Formula & Symmetry & Theory & Shear modulus μ [GPa] & E-modulus [GPa] & Poisson coefficient & Mass density [g/cm3] & Bulk modulus [GPa] & Elastic anisotropy (universal index) & lab value \\
\hline
SrInGe & P63/mmc & r2SCAN meta-GGA & 27.4 & 67.6 & 0.23 & 5.40 & 39.1 & 0.91 & - \\
CaLa$_{2}$Al$_{9}$ & R$\bar{3}$m & r2SCAN meta-GGA & 31.1 & 81.0 & 0.30 & 3.69 & 67.9 & 1.4 & - \\
Ti$_{3}$Ni$_{2}$Pt & P2/m & r2SCAN meta-GGA & 57.5 & 156 & 0.35 & 8.97 & 177 & 0.64 & - \\
K3ReO2(CN)4 & P-1 & r2SCAN meta-GGA & 8.2 & 21.9 & 0.33 & 2.72 & 19.8 & 0.74 & - \\
Ba8Sr & Cmcm & r2SCAN meta-GGA & 6.2 & 15.0 & 0.22 & 3.32 & 8.8 & 0.30 & - \\
CeCoC2 & Cc & r2SCAN meta-GGA & 82.6 & 209 & 0.27 & 7.25 & 148 & 0.31 & - \\
Cu3GeSe2S2 & Fmm2 & r2SCAN meta-GGA & 29.7 & 79.2 & 0.33 & 5.18 & 78.7 & 0.86 & - \\
AlIrO4 & Cmmm & r2SCAN meta-GGA & 130 & 333 & 0.28 & 7.96 & 246 & 1.6 & - \\
TaPd$_{7}$ & I4/mmm & r2SCAN meta-GGA & 78.4 & 208 & 0.33 & 12.7 & 198 & 0.48 & - \\
Na$_{2}$N$_{2}$O$_{3}$·H$_{2}$O & Pbcm & r2SCAN meta-GGA & 13.7 & 37.0 & 0.35 & 2.30 & 39.9 & 3.8 & - \\
ScZr2NiCu2In3 & Amm2 & r2SCAN meta-GGA & 57.6 & 148 & 0.29 & 7.72 & 116 & 2.4 & - \\
LiI & P6$_{3}$/mmc & r2SCAN+rVV10 & 13.4 & 33.6 & 0.26 & 4.21 & 23.0 & 0.20 & LiI (NaCl structure, Fm-3m): Young's modulus = 27.45 GPa (polycrystal, 298 K, Voigt-Reuss-Hill average of single-crystal constants, from single-crystal elastic constants), bulk modulus = 17.1 GPa (298 K, adiabatic); LiI (cubic, Fm-3m): density = 4.08 g/cm³; LiI (rock salt, Fm-3m): shear modulus = 10.89 GPa (single crystal, 295 K, Hill average of single-crystal constants, ultrasonic pulse), Poisson's ratio = 0.261 (single crystal, 295 K, Hill average of single-crystal constants, ultrasonic pulse) \\